Computed values

When LiInP2Se6 [C2] is calculated with r2SCAN+rVV10, the enthalpy of formation is -0.53 eV per atom.

We ran r2SCAN+rVV10 on RbPSe6 (010) [Pca21] (outermost layer Se, subsurface Se and 2 Se) and found that its surface energy γ is 0.17 J/m².

We ran DFT (r2SCAN) on a neutral vacant Ag site in SrAg3As2 [C2/m] (4i site at (0.31, 0, 0.56), Ag-rich conditions) and found that its formation energy is 0.13 eV.

We ran hybrid DFT (HSE06) on niobium oxide dichloride [C2] and found that its theoretical bandgap in the monolayer limit is 1.90 eV.